Computed values

Q: What does r²SCAN give for Ca2Co3O8 (space group C2/m, #12)?
A: The average nearest-neighbor distance around Ca (CN = 6) is 2.326 Å.

Q: What does r²SCAN give for SrCaY4O8 (space group Amm2, #38)?
A: The average nearest-neighbor distance around Ca (CN = 6) is 2.506 Å.

Task: estimate the r²SCAN result for CaMg3CuSe5 (space group Imm2, #44).
Answer: average nearest-neighbor distance around Ca (CN = 6) 2.868 Å

Task: estimate the r²SCAN result for Ca2Mg2CuSe5 (space group Imm2, #44).
Answer: average nearest-neighbor distance around Ca (CN = 6) 2.880 Å

Task: estimate the r²SCAN result for CaCdNb4O12 (space group C2/m, #12).
Answer: average nearest-neighbor distance around Ca (CN = 6) 2.385 Å and average nearest-neighbor distance around Cd (CN = 6) 2.354 Å

Q: What does r²SCAN give for Sr5CaHfO8 (space group Immm)?
A: The average nearest-neighbor distance around Ca (CN = 6) is 2.482 Å.

Task: estimate the HSE result for Ca2YAgSe4 (space group P2/m, #10).
Answer: average nearest-neighbor distance around Ca (CN = 6) 2.957 Å

Q: What does r²SCAN give for SrCaNH (space group Imma, #74)?
A: The average nearest-neighbor distance around Ca (CN = 6) is 2.633 Å.